{"formula": "TaVCN", "sg": "No. 186", "xc": "HSE", "lowest q = 0 optical phonon frequency ν_opt (minus sign if imaginary) [cm⁻¹]": 85.54}